At the r²SCAN level, H_{i}–Va_{B} in hexagonal boron nitride (experimental lattice constants, q = -2) (remark: such values missed their lab check, which had only other elements) shows a defect-induced change in the 1s binding energy of one boron atom 3.0 Å from the center of the defect (initial-state model, relative to the perfect crystal) of -1.59 eV and a defect-induced change in the 1s binding energy of one boron atom 3.3 Å from the center of the defect (initial-state model, relative to the perfect crystal) of -1.66 eV.